compound & method & remark & result \\
\hline
reaction Al(N(CH3)2)(CH3)2* → Al(N(CH3)2)(CH3)* + CH3* on Mo(110) & RPBE//rev-vdW-DF2 & no saddle, as the path falls straight to the products; the top lies below the separated reactants or products & proposed-path barrier height above the adsorbed initial state -0.08 eV; top of the proposed energy profile, with the gas-phase reactant as the zero of energy -0.94 eV \\
reaction Ti(Cp)* → Ti* + (Cp)* on Si-terminated C49-TiSi2(021) (axes a < c < b) & r2SCAN+rVV10//rev-vdW-DF2 & the same calculation in rev-vdW-DF2 missed its lab check; no saddle, and the path may rise further & proposed-path barrier height above the adsorbed initial state 2.47 eV \\